Computed values

| compound | symmetry | case | theory | margin from the conduction edge up to the lowest empty d level by G0W0 from HSE06 [eV] |
|---|---|---|---|---|
| LiNi3O4 | C2/m | start: HSE06 | spin-polarised G₀W₀@HSE06 | 0.00 |